compound; space group; theory; remark; maximum on-site magnetic moment [μ_B]; spontaneous magnetization [T]; Fermi-level spin polarization magnitude [%]; energetic preference for ferromagnetism over the lowest-lying alternative ordering [meV per magnetic atom]
Sc₂Mn₃Ru; P6₃/mmc, No. 194; r2SCAN meta-GGA; the magnetic order is undecided; 3.27; 0.00; 0.00; -226.4